Simulation summary

Ba₂Pd₂Al₃ (space group C2/m); r2SCAN; nearest-neighbour Pd–Al distance 2.60 Å; nearest-neighbour Ba–Pd distance 3.28 Å
NH₄ZnBP₂O₈ (space group P1̄); r2SCAN; bulk elastic modulus 46 GPa
Sn₂TeSe (space group R3̄m); r2SCAN+rVV10; per-atom electron population of the occupied Sn(5s) states 1.9; centroid of the occupied Sn 5s PDOS (EF = 0) -6.63 eV; per-atom electron population of the occupied Sn(5p) states 1.9; per-atom electron population of the occupied Te(5s) states 1.8; centroid of the occupied Te 5s PDOS (EF = 0) -11.90 eV; per-atom electron population of the occupied Te(5p) states 4.3
Ca3Pd2Al2 (space group Pbcm); r2SCAN; volume per atom 23 A^3/atom